Formula	System	Theory	Remark	Result
Si(111) whose top-layer Si atoms each carry one H	etch step I2(g) → I (on its neighbour I) + I (on the site's own Ge), with the surface's Ge-I parted, which frees I2 (the first reaction of I2 near the Ge-Si back bond of (*Si)GeI3), 1.15 nm^2 surface supercell	r2SCAN+rVV10	not checked against measurements	reactant adsorption energy before reaction (negative means binding) -0.57 eV; reaction energy with the separated reactants as the zero of energy -0.55 eV
α-quartz SiO2(10-10) with 7.6 vicinal silanols per nm²	etch step (*O)3Si(OH) + HCl(g) → (*O)3SiCl + H2O(g) (HCl replacing OH), supercell cross-section 1.31 nm²	r2SCAN+rVV10	not checked against measurements	E$_{ads}$ of the reactant (negative if bound) -0.41 eV; ΣE(isolated products) − ΣE(isolated reactants) 0.63 eV; energy of the adsorbed products relative to the separated reactants -0.08 eV; energy required to desorb the volatile reaction product 0.71 eV
chlorine-passivated silicon (001) surface with 2×1 periodicity	reaction AsH3(g) + Cl* → AsH2* + HCl(g) (exchange with a surface group; the two bonds swap partners) at a surface Ge atom next to Ge, periodic surface cell, 2.36 nm²	RPBE//r2SCAN+rVV10	not checked against measurements	reactant adsorption energy (negative if bound) 0.07 eV; energy change on going from the separated reactants to the separated products 0.10 eV; reaction energy ΔE, separated reactants → adsorbed products (before desorption) 1.07 eV
H-covered 4H-SiC(11-20)	reaction SiHCl(g) + H* → SiH2Cl* (insertion in a surface bond) at a surface Si atom, 1.07 nm² cell	rev-vdW-DF2//r2SCAN+rVV10	not checked against measurements	reactant adsorption energy (negative if bound) -0.73 eV; reaction energy with the separated reactants as the zero of energy, to the product -1.90 eV
β-Si$_3$N$_4$(0001) terminated with 6.0 NH$_2$ and 6.0 NH groups per nm²	reaction N-H* + SiMe3(NHSiMe3) → N-SiMe3* + SiMe3(NH2) (first ligand exchange), periodic surface cell, 1.50 nm²	HSE06-D3(BJ)//r2SCAN+rVV10	not checked against measurements	reactant adsorption energy (negative if bound) -0.74 eV; energy change on going from the separated reactants to the separated products -0.31 eV; reaction energy ΔE, separated reactants → adsorbed products (before desorption) -0.87 eV; energy cost of desorbing the gaseous product from the surface 0.57 eV
hydroxylated m-HfO$_2$(001) (7.6 bridging OH nm⁻²)	reaction O-H* + Hf(NMe2)4 → O-Hf(NMe2)3* + HNMe2 (first ligand exchange), periodic surface cell, 1.06 nm²	rev-vdW-DF2//r2SCAN+rVV10	not checked against measurements	reactant adsorption energy (negative if bound) -1.74 eV; energy change on going from the separated reactants to the separated products -1.90 eV; overall reaction energy at the best site found, separated reactants to separated products -2.40 eV; reaction energy ΔE, separated reactants → adsorbed products (before desorption) -2.07 eV; energy cost of desorbing the gaseous product from the surface 0.16 eV
surface-fluorinated monoclinic ZrO$_2$($\bar{1}$11) (F coverage: 18.0 atoms/nm²)	ligand transfer F* + GeCl4 → Cl* + GeFCl3, which hands Cl to a top Zr atom (originally bonded to 5 F and 3 O), 1.33 nm^2 surface supercell	HSE06-D3(BJ)//r2SCAN+rVV10	not checked against measurements; the starting site has a lower form; the surface is metastable, as it has a lower form	reactant adsorption energy before reaction (negative means binding) -0.61 eV; energy change of reaction, separated reactants to products after desorption 0.45 eV; reaction energy before product desorption, relative to the separated reactants 0.19 eV; desorption energy of the gaseous reaction product 0.27 eV
Ge(100)-(2×1):H, one H per surface dimer atom	reaction Ge-H* + Hf(NMe2)4 → Ge-Hf(NMe2)3* + HNMe2 (ligand exchange on a hydrogen-ended surface), periodic surface cell, 1.28 nm²	ωB97M-V//r2SCAN+rVV10	not checked against measurements	reactant adsorption energy (negative if bound) -0.80 eV; energy change on going from the separated reactants to the separated products -0.55 eV; reaction energy ΔE, separated reactants → adsorbed products (before desorption) -0.97 eV; energy cost of desorbing the gaseous product from the surface 0.42 eV
GaP(001)-2×2:H	reaction In(CH3)3(g) + H* → In(CH3)2* + CH4(g) (exchange with a surface group; the molecule's C atom bonds to the surface group's H atom, and the rest of the molecule stays on the surface) at a surface P atom, one hydrogen atom per dimer, 1.18 nm² surface cell	HSE06-D3(BJ)//r2SCAN+rVV10	not checked against measurements	reactant adsorption energy (negative if bound) -1.14 eV; energy change on going from the separated reactants to the separated products -1.78 eV; reaction energy ΔE, separated reactants → adsorbed products (before desorption) -2.02 eV; energy cost of desorbing the gaseous product from the surface 0.24 eV
bare GaAs(110) surface	reaction Al(CH3)3(g) → Al(CH3)2* + CH3* (dissociative adsorption; Al(CH3)2 goes to the As atom and CH3 to the Ga atom) at two bonded surface atoms (bare Ga and bare As), periodic surface cell, 1.35 nm²	RPBE//r2SCAN+rVV10	not checked against measurements	reactant adsorption energy (negative if bound) 0.00 eV; reaction energy with the separated reactants as the zero of energy, to the product -0.01 eV
bare amorphous Al2O3	ligand transfer O* + BF3 → O-BF2* + F*, which hands F to a top Al atom (originally bonded to 3 O), 1.11 nm² cell	r2SCAN+rVV10	not checked against measurements; one patch of a glass that a learned potential made	reactant adsorption energy before reaction (negative means binding) -1.76 eV; reaction energy with the separated reactants as the zero of energy -2.39 eV
hydroxylated wurtzite ZnO(0001), with 5.6 bridging OH per nm²	reaction O-H* + In(NMe2)3 → O-In(NMe2)2* + HNMe2 (first ligand exchange), 1.08 nm² cell	rev-vdW-DF2//r2SCAN+rVV10	not checked against measurements; the polar slab has an unscreened field	reactant adsorption energy (negative if bound) -2.57 eV; energy change on going from the separated reactants to the separated products -2.11 eV; reaction energy ΔE, separated reactants → adsorbed products (before desorption) -2.65 eV; energy cost of desorbing the gaseous product from the surface 0.53 eV
sixfold-coordinated site on the α-AlF$_3$ (01$\bar{1}$2) surface	ligand transfer F* + AlCl(CH3)2 → Cl* + AlF(CH3)2, which hands Cl to a top Al atom (originally bonded to 6 F), 1.92 nm^2 surface supercell	r2SCAN+rVV10	not checked against measurements	reactant adsorption energy before reaction (negative means binding) -2.34 eV; energy change of reaction, separated reactants to products after desorption 0.13 eV; reaction energy before product desorption, relative to the separated reactants -2.74 eV; desorption energy of the gaseous reaction product 2.87 eV
fluorine-modified bixbyite In$_2$O$_3$(111) with bridging fluorine at an areal density of 3.4 atoms/nm²	etch step *InF2 + HF(g) → *InF2-F + H (on 1 O) (HF splitting its H-F bond), supercell cross-section 1.78 nm²	rev-vdW-DF2//r2SCAN+rVV10	not checked against measurements	E$_{ads}$ of the reactant (negative if bound) -0.94 eV; product energy minus the sum of the isolated reactant energies -0.86 eV